Simulation summary

Formula, Space group, Method, Result
hexagonal MoP, -, r²SCAN, formation energy per atom -0.7 eV atom⁻¹
monoclinic Tl₂Ag₅In₅(SO₄)₁₂, P2/m, HSE06, theoretical band gap with SOC 3.66 eV; mass density 4.16 g/cc; E_hull (compound itself excluded from the hull) 7 meV per atom
cubic ZrCu₄Al(311) surface, F4̄3m, r²SCAN, surface energy γ 1.7 J/m2
monoclinic TlBi₇V₈O₃₂, P2, HSE06, theoretical band gap with SOC 2.37 eV
trigonal SrGe₄O₉, P321, r²SCAN, Wulff shape elongation 1; degree of flatness of the equilibrium particle shape 1.39; area fraction of the dominant facet family in the Wulff shape 83 %; mean specific surface energy of the Wulff polyhedron 0.91 J/m2; formation energy at a particle size of 5 nm -1.979 eV atom⁻¹; particle sphericity from the Wulff construction 0.90
cubic Cu₃Ta₄O₁₂, Im3̄, r²SCAN+U, atomic volume 11 Å³/atom
orthorhombic TaMoS₄(001) surface, Pbcm, r²SCAN, workfunction 6.1 eV
tetragonal ZrPt₅Al(112) surface, P4/mmm, PBEsol, surface energy γ 2.1 J/m2
orthorhombic Li₅Mg₂Cd₂ZnTe₅Br₅, Pmm2, GLLB-SC, theoretical minimum direct gap minus fundamental gap from GLLB-SC 0.00 eV
SrSnAs2, P21/c, r²SCAN, atomic volume 31 Å³/atom
monoclinic Na₃VSe₄, P2₁/c, r²SCAN+rVV10, formation energy per atom -1.1 eV atom⁻¹
PdW2N3, P-6m2, r²SCAN, formation energy per atom -0.4 eV atom⁻¹